Computed values

formula, symmetry, theory, result
Li2GeWO6, No. 146, DFT-r2SCAN, density-of-states mass of conduction electrons 1.6 m0; 300 K effective density of conduction-band states NC 5.1e+19 cm⁻³; spacing of the two lowest CBs 1.17 eV; hole mass 3.5 m0; hole DOS effective mass 9.3 m0; effective density of states in the valence band at 300 K 7.2e+20 cm⁻³
LiTi(CO3)(PO4), P21, r2SCAN shifted to the HSE06 gap, "refractive index at 589 nm in a direction 6° from the a axis 1.69; n (E ∥ b, λ = 589 nm) 1.70; refractive index approximately perpendicular to (001) at a wavelength of 589 nm 1.74"
YAg4Al2, I4/mmm, DFT-r2SCAN, absorption cross section per unit volume of a small sphere in water from 400 to 700 nm 14 μm²/μm³; absorption cross section per unit volume of a small sphere in water from 700 to 1350 nm 5.7 μm²/μm³
Mg2Pd3Ag2, No. 166, DFT-r2SCAN, palladium 4d density of states at the Fermi energy per eV per palladium atom 0.16; silver 4d density of states at the Fermi energy per eV per silver atom 0.045